Calculated properties

crystal  space group  theory  valence spin splitting [meV]  valence spin splitting coefficient α [eV Å]  conduction spin splitting [meV]  conduction spin splitting coefficient α [eV Å]
SbF5  C2/c  r²SCAN with spin–orbit coupling  0.00  0.00  0.00  0.00